Computed values

According to HSE06, Na₂ScGaSe₄ (P2/m) has a total magnetic moment per atom of 0.00 μ_B/atom. At the r2SCAN level, Lu₁₆Ti₁₅SbO₅₆ (R3̄m) shows an atomic volume of 11.5 A^3/atom. At the r2SCAN level, the (131) face of Na₃YIn₂S₆ (C2/m) (atoms: as cut, against: water) shows an IE (semilocal DFT) of 5.40 eV and a χ (semilocal DFT) of 2.85 eV. According to r2SCAN+rVV10, Ni₈In₄TaTe₈ (P6₃/mmc) has a formation energy from the elements of -0.25 eV per atom. According to r2SCAN+U, the (001) face of KLiFe₂Si₄O₁₂ (C2/m) (another cut) (remark: may be polar) has a surface energy of 1.88 J m-2. At the r2SCAN level, NbRh₅ (Cmmm) shows a bulk elastic modulus of 270 GPa. At the HSEsol level, Ca2SnO4 (Pbam) shows a formation energy from the elements of -2.63 eV per atom. According to DD-r2SCANH with spin-orbit coupling, HgMoTe₂ (P6₃/mmc) has a computed bandgap energy of 0.99 eV.